Computed values

| Compound | Space group | Case | Theory | Remark | Result | experimental value |
|---|---|---|---|---|---|---|
| Ag4Cd2Sn2Te7Se | Cm | middle pair | LDA | doubtful: it includes the strain energy of another functional's geometry | pair association energy (negative favors association) 0.016 eV | - |
| Ba$_2$OsRhO$_6$ | R$\bar{3}$, No. 148 | - | PBEsol | - | D(E) averaged from about 0.4 eV below to about 0.4 eV above E$_F$ 0.451 states/eV per atom; degree of spin polarisation around E$_F$ 27.86 %; highest spin magnetic moment among all atomic sites 1.499 Bohr magnetons | - |
| Ta$_5$Rh | Cmmm, No. 65 | (0 1 0) face, 6.8 Å film | r2SCAN+SOC | - | work function 4.8 eV | - |
| Mg2Cd3STe4 | Cm | (010) surface, 6.7 Å film | HSE06 | - | surface energy per unit area 0.3 J m-2 | - |
| Pd$_2$GeSi | P2$_1$, No. 4 | (1 0 0) face, 4.9 Å film | r2SCAN+rVV10 | doubtful: it includes the strain energy of another functional's geometry | surface energy per unit area 0.9 J m-2 | - |
| CrRh | P4/mmm, No. 123 | - | BLYP | - | D(E) averaged from about 0.2 eV below to about 0.2 eV above E$_F$ 0.942 states/eV per atom; average Fermi velocity 4.234 10⁵ m/s | - |
| Sn$_2$TeS$_6$ | P$\bar{3}$1m, No. 162 | ultrathin sheet, 2 layers | PET-OMat-S+D3(BJ) (machine-learned potential) | - | energy of cleavage 0.3 J m-2 | - |
| CaMg$_5$InGa | C2/c, No. 15 | - | r²SCAN | - | average volume per atom 24 Å3/atom | - |
| Ta$_2$Nb$_2$C$_3$ | - | (11$\bar{2}$0)-cut slab, about 8 Å thick (on the ordered crystal's own axes) | HSE06 | - | D(E) averaged from about 0.2 eV below to about 0.2 eV above E$_F$ 0.427 states/eV per atom | - |
| Ba$_2$LaRuS$_5$O | I4mm, No. 107 | - | HISS | not the ground state | magnetic moment per atom 0.3 μB/atom | - |
| L12 MnNi$_3$ | - | (3 1 1) face, 4.2 Å film | vdW-DF | - | work function 4.3 eV | - |
| orthorhombic perovskite zinc metagermanate | - | Ga$_{\mathrm{Ge}}$ defect, 1 in 8 | WC | doubtful: it includes the strain energy of another functional's geometry | ΔE$_{sub}$ 1.0 eV | - |
| Sr$_2$Pd$_4$P$_3$Sb | P$\bar{4}$m2, No. 115 | Sn$_{\mathrm{Sb}}$ defect, 1 in 4 | PBEsol | - | D(E) averaged from about 0.4 eV below to about 0.4 eV above E$_F$ 0.495 states/eV per atom | - |
| NiAs-type scandium monotelluride | P6$_3$/mmc, No. 194 | In$_{\mathrm{Sc}}$ defect, 1 in 18 | PET-OMat-S (machine-learned potential) | - | ΔE$_{sub}$ 1.9 eV | - |
| WRh$_3$ | P6$_3$/mmc, No. 194 | Ni$_{\mathrm{Rh}}$ defect, 1 in 18 | HSE06 | - | D(E) averaged from about 0.4 eV below to about 0.4 eV above E$_F$ 0.525 states/eV per atom | - |
| HfCoPt$_2$ | I4/mmm, No. 139 | (1 0 0) face, 5.8 Å film | HSE06 | - | work function 4.6 eV | - |
| Mg$_2$HgZnS$_4$ | I$\bar{4}$2m, No. 121 | Au$_{\mathrm{Zn}}$ defect, 1 in 5 | HSEsol | - | theoretical largest energy gap near the Fermi level 1.465 eV; net spin magnetic moment per cell 1 Bohr magnetons; highest spin magnetic moment among all atomic sites 0.291 Bohr magnetons | - |
| Cs$_2$PdTe$_2$ | Pbam, No. 55 | Ga$_{\mathrm{Pd}}$ defect, 1 in 8 | r2SCAN+SOC | doubtful: it includes the strain energy of another functional's geometry | ΔE$_{sub}$ 1.3 eV | - |
| Ti$_4$Cr$_3$N$_7$ | I4mm, No. 107 | Pb$_{\mathrm{Ti}}$ defect (site 2 of 4), 25% Pb | HSEsol | not the ground state | net spin magnetic moment per cell 7.785 Bohr magnetons; highest spin magnetic moment among all atomic sites 2.488 Bohr magnetons | - |
| BaSrAu$_2$AsP | C222$_1$, No. 20 | - | PET-MAD-S 1.6 (machine-learned potential) | - | compression modulus 61 GPa | - |
| Fe$_3$Pt$_2$Pd$_3$ | P$\bar{4}$m2, No. 115 | Zn$_{\mathrm{Pt}}$ defect (next to 4 Fe and 8 Pd), 12.5% Zn | vdW-DF-cx | - | D(E) averaged from about 0.4 eV below to about 0.4 eV above E$_F$ 0.883 states/eV per atom; degree of spin polarisation around E$_F$ -50.20 %; net spin magnetic moment per cell 41.51 Bohr magnetons; highest spin magnetic moment among all atomic sites 2.973 Bohr magnetons | - |
| Ga$_2$SeS | Imm2, No. 44 | - | PET-OMat-S+D3(BJ) (machine-learned potential) | - | average volume per atom 23 Å3/atom | - |
| Pb$_2$Sn$_2$SeTe$_3$ | C2/m, No. 12 | (0 1 0) face, 11.1 Å film | r²SCAN | - | surface energy per unit area 0.4 J m-2 | - |
| Pd$_2$Si (palladium silicide) | P31m, No. 157 | In$_{\mathrm{Pd}}$ defect (11-fold site), 1 in 18 | r²SCAN | doubtful | ΔE$_{sub}$ 1.6 eV | - |
| CdSnS$_2$ | P6$_3$mc, No. 186 | - | PET-MAD-S 1.6 (machine-learned potential) | - | elastic constant C$_{44}$ 6.88 GPa; VRH Poisson's ratio 0.372; v$_L$ (polycrystal) 3.135 km s⁻¹; transverse sound velocity v$_t$ of the polycrystalline aggregate 1.417 km s⁻¹; Debye temperature Θ$_D$ from the average sound velocity 159.5 K | - |
| Ba$_3$AsPO$_2$Se$_6$ | P3m1, No. 156 | - | revTPSS | doubtful | CBM effective mass 0.33 m_e | - |
| MgHfPtZn | F$\bar{4}$3m, No. 216 | neutral N$_{\mathrm{i}}$ defect, 32-atom cell | r²SCAN | - | D(E) averaged from about 0.4 eV below to about 0.4 eV above E$_F$ 0.331 states/eV per atom | - |
| Pb5SnTe6 | P-3m1 | In substituting for Pb (site 1 of 3), 1 in 15 | r²SCAN | doubtful | ΔE$_{sub}$ 0.5 eV | - |
| D019 Mg$_3$Y | - | Al$_{\mathrm{Mg}}$ defect, 1 in 18 | AM05 | doubtful: it includes the strain energy of another functional's geometry | ΔE$_{sub}$ -0.4 eV | - |
| Ta$_2$O$_5$ (tantalum pentoxide) | Cmmm, No. 65 | Na$_{\mathrm{Ta}}$ defect, 1 in 8 | HSE06 | - | theoretical largest energy gap near the Fermi level 1.136 eV; highest spin magnetic moment among all atomic sites 0.769 Bohr magnetons | undoped Ta2O5 (phase not stated): band gap 4.0 eV (approximate) |
| Ti$_4$CrAlN$_2$ | P$\bar{6}$m2, No. 187 | neutral V$_{\mathrm{Al}}$ defect, 32-atom cell, from the pure elements | r²SCAN | - | E$_{form}$ 3.2 eV | - |
| Li$_2$CaAg$_2$P$_2$ | R$\bar{3}$m, No. 166 | (10$\bar{1}$1) face, 3.6 Å film | HSE06 | - | theoretical smallest direct gap 0.529 eV | - |